Computed values

PET-OMAD-S+D3(BJ) (machine-learned potential) predicts that chalcopyrite ZnSnP2 (I-42d) (+1.6% biaxial strain in the (100) plane) has a volume per atom of 21.9 Å3/atom.

DFT-PBE gives Al₂C₄W₃Zr₃ (P-3m1, #164) a volume per atom of 13.8 Å3/atom.